First-principles data

According to LAK on r²SCAN geometries, an H atom (neighbours Zn at 1.73 Å (which has 3 O), In at 1.80 Å (4 O); nearest O at 2.49 and 2.54 Å) at interstitial H (charge -1; as H on metal; nearest metals Zn at 1.7 Å, In at 1.8 Å, In at 2.8 Å, Ga at 3.3 Å and Zn at 3.5 Å) in melt-quenched amorphous InGaZnO₄ (quench rate 3 K/ps) (remark: such values missed their lab check, which had only other elements; a learned potential made the glass; usually not the lowest form at this charge) has a NQCC C_Q for ²H of 0.061 MHz and an asymmetry parameter η of the electric field gradient tensor of 0.52.